Simulation summary

Task: estimate the DFT-r2SCAN result for interstitially incorporated C close to where the SiO2 film meets the 4H-SiC(1-100) substrate (in a-SiO2, 0.6 Å from interface 2, nearest neighbours 1 O + 1 Si (q = +2) and 3 Si (q = -2)) (remark: one site in one model; one charge is only metastable; the same calculation in HSE06 missed its lab check).
Answer: defect level (+2/+1) above EV of 4H-SiC -0.78 eV